Simulation summary

1. LiSrBS₃ (space group Pnma): r2SCAN ρ 2.75 g/cm³, energy relative to competing phases -4 meV atom⁻¹, cohesive energy 4.52 eV atom⁻¹
2. Ce₃AsS₃ (space group P2₁3): r2SCAN cell volume per atom 24 Å3/atom
3. FeTiTaO₆ (space group P4₂nm): HSE06 calculated band-gap energy 3.5 eV
4. Ta₄Ni₉Cu₃ (space group Pmm2): PBEsol cell volume per atom 12 Å3/atom
5. Hf₂CoIn (space group C2/m): r2SCAN+rVV10 ρ 11.58 g/cm³, energy relative to competing phases 59 meV atom⁻¹, cohesive energy 5.55 eV atom⁻¹, DOS(EF) 0.77 per eV per atom
6. HoPtIn (space group P6̄2m): PBEsol elastic shear modulus 37 GPa, modulus of elasticity in tension 101 GPa
7. InSbTe4 (space group Cmc21): HSE06 calculated band-gap energy 0.5 eV
8. Cu₃TaTeS₃ (space group R3m), (101̄1) facet: HSE06, as a correction to r2SCAN E_vac − EC (HSE06) 2.52 eV, IP (HSE06, most stable facet) 5.02 eV